Calculated properties

DD-r²SCAN gives Hf-site Cd in monoclinic hafnium oxide in P21/c (total spin moment of 0 μB in the 0 charge state and 1 μB in the -1 charge state) (remark: a lower electronic state was found; one charge is never the lowest (negative U); from an extrapolated curve; such values missed their lab check) a Franck–Condon relaxation energy in charge state -1 after a vertical transition from charge state 0 of 4.44 eV.